Calculations on tetragonal ordered Zn0.5Cd0.5SiAs2 [I-4] with MACE-MPA-0 (machine-learned potential) yield a formation energy of -0.16 eV/atom.
With PBEsol, we obtain for orthorhombic Li2PbPH [Cmcm] a formation energy of -0.24 eV/atom.